Calculated properties

1. Hf(NEt2)4 adsorbed on dried amorphous SiO2, with strained, exposed Si and 1.4 free OH per nm², coverage 0.34 per nm², reacted: HfC16H41N4 (with H from the surface, on O): ωB97M-V//r2SCAN+rVV10 (remark: the same calculation in r2SCAN+rVV10 missed its lab check; one small patch, and a learned potential made the glass; the surface is metastable, as it has a lower form; other products may be lower) energy change on reactive adsorption of the gas-phase molecule (negative if exothermic) -2.67 eV
2. hafnium(IV) oxide (Pca2₁, no. 29), K(Hf) center: DD-RSH-CAM (remark: a charge may not be stable) ZPL (e⁻ capture at q = -2) 4.68 eV, d_FC (electron capture, initial charge state -2) 1.73 eV, mean phonon energy ħω for electron capture at q = -2 63 meV, lower limit of the Huang-Rhys parameter for electron capture at q = -2 27.5, classical barrier height E_b for radiationless electron capture at defect charge -2 1.26 eV, emission maximum assuming radiative electron capture by a center of charge -2 2.95 eV
3. Ru(0001) with a quarter monolayer of atomic oxygen adsorbed at hcp hollows in a (2×2) arrangement, F atom (bonded to C; one of 3 alike) of intact adsorbed CF3COOH, adsorption density 0.99 nm⁻²: RPBE ΔSCF on r2SCAN+rVV10 geometries (remark: its lab check passed, but had no case like this; a charge-transfer final state, so the main line may lie higher) F 1s XPS peak position on a Fermi-referenced binding-energy scale calibrated with one measured line 687.96 eV
4. O vacancy in the interfacial region of orthorhombic Hf₀.₅Zr₀.₅O₂(100) on amorphous SiO₂, at a depth of 3.3 Å in amorphous SiO₂ from interface 2, 2-fold coordinated by Si: HSE06 hybrid DFT (remark: one site in one model; this method missed its lab check) spacing of the (q/q−1) and (q+1/q) charge transition levels, U_eff = ε(q/q−1) − ε(q+1/q), at q = +1 -1.39 eV
5. orthorhombic divanadium pentoxide (Pmmn, no. 59): optB88-vdW//rev-vdW-DF2 (remark: not checked against measurements; has imaginary modes) Gibbs free energy of formation at 200 °C from solid V and O₂ gas at 1 bar (harmonic approximation) -2.155 eV/atom, Gibbs free energy of formation at 300 °C from solid V and O₂ gas at 1 bar (harmonic approximation) -2.091 eV/atom, Gibbs free energy of formation at 400 °C from solid V and O₂ gas at 1 bar (harmonic approximation) -2.028 eV/atom
6. bare tetragonal W2N(001), of the β-Mo2N type, reaction H2 → H* + H* (on the surface's metal atoms), slab cell with a surface area of 1.46 nm²: optB88-vdW//r2SCAN+rVV10 (remark: r2SCAN+rVV10 missed its lab check on barriers; its electronic state is in doubt; the adsorbed molecule has a nearly broken bond; the slab has a lower form) energy barrier with respect to the adsorbed state 0.07 eV
7. NiLuC₂ (Amm2, no. 38): HSE06 hybrid DFT (remark: not checked against measurements; the lattice has imaginary phonons at 295 K in one or more functionals) ρ₀λ product along a (constant mean free path approximation) 9.74 ×10⁻¹⁶ Ω m², (ρ₀λ)_b, constant mean free path 37.2 ×10⁻¹⁶ Ω m², resistivity–mean free path product for transport along c, constant-λ approximation 112 ×10⁻¹⁶ Ω m², product of bulk resistivity and electron mean free path, averaged over current directions, with constant mean free path 21.7 ×10⁻¹⁶ Ω m²
8. an adlayer of CH on Ru/Si-terminated CsCl-type RuSi(110), 0.97 nm² cell: r2SCAN+rVV10//rev-vdW-DF2 (remark: not checked against measurements) mean formation energy per adsorbate at 1.0 per nm², against CH₄(g) and H₂(g) 1.68 eV, mean formation energy per adsorbate at 4.1 per nm², against CH₄(g) and H₂(g) 1.51 eV, mean formation energy per adsorbate at 6.2 per nm², against CH₄(g) and H₂(g) 1.53 eV, mean formation energy per adsorbate at 8.2 per nm², against CH₄(g) and H₂(g) 1.62 eV, mean formation energy per adsorbate at 9.3 per nm², against CH₄(g) and H₂(g) 1.70 eV, mean formation energy per adsorbate at 10.3 per nm², against CH₄(g) and H₂(g) 1.74 eV
9. gas-phase ion-pair formation e⁻ + aniline → Ph⁺ + NH2⁻ + e⁻: PBE0-D3(BJ)//ωB97X-D3(BJ) (remark: not checked against measurements) 0 K thermochemical threshold energy 12.11 eV
10. amorphous TiO2 with 4.1 OH per nm², reaction O-H* + MoO2Cl2 → O-MoO2Cl* + HCl at a full inhibitor layer of trimethoxy(propyl)silane (bound by Si(nPr)(OMe)3 + H* → SiC5H13O2* + CH4O; 2.0 per nm²), less one molecule per cell,, 1.46 nm² cell: r2SCAN+rVV10 (remark: one patch of a glass that a learned potential made) QTAIM charge of the reacting H atom at the transition state 0.48 e, QTAIM charge of the reacting Mo atom at the transition state 2.62 e, QTAIM charge of the reacting Cl atom at the transition state -0.55 e
11. single gas-phase pair of neutral Ni and Cu atoms, lowest electronic state found, relative to the separated-atom limit: scalar-relativistic Hartree-Fock (remark: not checked against measurements) pair interaction energy at an interatomic distance of 0.25 Å 8549.0 eV, pair interaction energy at an interatomic distance of 0.3 Å 5536.1 eV, pair interaction energy at an interatomic distance of 0.35 Å 3792.6 eV, pair interaction energy at an interatomic distance of 0.4 Å 2572.9 eV, pair interaction energy at an interatomic distance of 0.45 Å 1755.8 eV, pair interaction energy at an interatomic distance of 0.5 Å 1229.0 eV
12. the Σ33 (714)[11-2] symmetric tilt grain boundary in fcc Ir: LAK + Landauer transport (remark: the same calculation in r2SCAN missed its lab check) area-normalized resistance 0.568 fΩ m², mean electron reflection probability 53.3 %, G/A (Landauer) 0.9390 ×10¹⁵ S/m²
13. gas-phase reaction AlMe2(OSiH3) → AlMe(OSiH3) + Me: PBE0-D3(BJ) R(Al-C_LG) in the reactant, LG = leaving group 1.946 angstrom, total bond order to the leaving ligand (Wiberg-Mayer analysis) 0.81, relaxed force constant of the bond that breaks 234 N/m, QTAIM charge of the leaving ligand in the reactant -0.75 e, electronic dissociation energy to unrelaxed fragments 386 kJ/mol
14. bixbyite diindium trioxide (Ia-3, no. 206), Sb(In) center, In site with S₆ symmetry, charge state +2, free-carrier scattering neglected: r2SCAN + T-matrix and Boltzmann transport (remark: this method missed its lab check on dopants that give free carriers; the defect's scattering is probably a little low) defect concentration for a 10% reduction in lattice thermal conductivity at room temperature 2.6e+20 cm⁻³
15. cubic indium monophosphide (F-43m, no. 216), Be(In)-Hᵢ pair, charge 0, C3v symmetry, local vibrational mode: the 4th highest of 7 found about its light atoms, mostly of atoms other than the defect's H and Be: r2SCAN meta-GGA (remark: further local modes may be missing; may lie within the host's longitudinal optical band) harmonic vibrational frequency 346 cm⁻¹
16. non-crystalline Al₂O₃ with 7.2 surface OH groups per square nanometer, reaction [C3H7O]* + Mo(CO)6 → [C3H7O]Mo(CO)5* + CO at a full inhibitor layer of isopropanol (bound by iPrOH + OH* → C3H7O* + H2O; 3.6 per nm²), less one molecule per cell,, slab cell with a surface area of 1.11 nm²: ωB97M-V//r2SCAN+rVV10 (remark: not checked against measurements; one patch of a glass that a learned potential made; the slab has a lower form) transition-state energy referenced to the reactants at infinite separation 0.54 eV, energy barrier with respect to the adsorbed state 1.32 eV, reaction energy from the separated reactants to the adsorbed products 0.13 eV, net reaction energy with reactants and products at infinite separation 0.14 eV
17. a single Mo adatom on Cu(100) with a quarter monolayer of N: r2SCAN+rVV10 (remark: not checked against measurements; the search for paths was incomplete; the adatom is metastable, as it's lower once it enters or rearranges the surface; the added element's arrangement is assumed) surface migration energy by the hopping mechanism, easiest direction 1.252 eV
18. polar orthorhombic (Pca21) ZrO2 with Sc on 6.25% of the cation sites and compensating vacancies on 1.56% of the O sites, (001) film at -2% biaxial strain, one quasi-random Zr30Sc2O63 cell, uniform polarization reversal through the tetragonal structure: r2SCAN+rVV10 cell volume per cation at the saddle point 32.95 Å^3, calculated VBM–CBM gap (at the transition state) 4.23 eV
19. amorphous oxide of In and Ga in the atomic ratio 2:1, O atom (bonded to 2 In and 1 Ga; 2.27 Å from the defect) at an O vacancy (charge +2; the missing O was bonded to 2 In and 1 Ga; nearest metals Ga at 1.8 Å, In at 2.5 Å, In at 2.6 Å, In at 2.9 Å and In at 3.4 Å): LAK on r2SCAN geometries (remark: such values missed their lab check; a learned potential made the glass; includes a lasting rearrangement of the glass) ¹⁷O quadrupole coupling constant (C_Q) 4.16 MHz
20. HF attack on a Ge(SiH₃)F₂-SiH₃ cluster representing SiGe with Ge–Si bond rupture in aqueous medium, microsolvated by 3 additional H2O, c(etchant) = 1 mol/L, direct path without an adduct: r2SCAN-D4/SMD//B3LYP-D4 (remark: this method missed its lab check; the change with temperature is unreliable; ωB97M-V's barriers for Ge and SiGe are far above those from measured etch rates) log10 of the pseudo-first-order Eyring rate constant per bond in s⁻¹ at 80 °C and 1 mol/L etchant -10.8
21. Al₀.₆₇Sc₀.₃₃N (wurtzite), Y content 16.7% of cation sites, zero stress, single Al₂₄Sc₁₆Y₈N₄₈ SQS, monodomain state: DFT (PBEsol) (remark: not checked against measurements) piezoelectric stress constant e33 3.20 C/m2, piezoelectric stress constant e31 -0.85 C/m2, piezoelectric stress constant e15 -0.23 C/m2, thin-film piezoelectric stress constant e31,f (clamped) -3.66 C/m2
22. ion-pair production in the gas phase (e + NFCl → NF⁺ + Cl⁻ + e): r2SCAN-D4//ωB97X-D3(BJ) (remark: not checked against measurements) 0 K thermochemical threshold energy 11.01 eV
23. stack of α-In2Se3 (fourfold side down), α-In2Se3 (fourfold side up) and α-In2Se3 (fourfold side down) (bottom to top) in AbBcA BcAaB AbBcA stacking, anion positions in capital letters, lowest atomic plane first: HSE06 on r2SCAN+rVV10 geometries (remark: not checked against measurements) valence band maximum at 0.33 of the way from Γ to M relative to the upper vacuum level -6.906 eV, layer-resolved VBM weight (layer 1, numbered bottom to top) 50 %, layer-resolved VBM weight (layer 2, numbered bottom to top) 50 %, layer-resolved VBM weight (layer 3, numbered bottom to top) 0.00 %, Γ-valley conduction band edge E_c relative to the vacuum level on the upper side -5.702 eV, contribution of layer 1 from the bottom to the conduction band minimum 14 %
24. Mo₃Al₈ (C2/m, no. 12), disorder due to antisite defects, long-range atomic order 0.75, ordered limit 1, random limit 0: DFT (PBEsol) (remark: a cell changed shape, which a film might not allow) atomic RMSD from ideal lattice sites 0.21 angstrom, largest principal strain against the perfect crystal at equal volume (in any cell, uncertain by up to 2 points) 3.9 %